At the revPBE level, a (100) slab of NbTiO$_4$ (I-4m2) (7.9 Å thick film) (remark: doubtful) shows a density of states within about 0.2 eV of the Fermi energy of 0.271 states/eV per atom.
At the optB86b-vdW level, PtSSe (C2/m) (remark: doubtful) shows a density of states within about 0.2 eV of the Fermi energy of 0.122 states/eV per atom.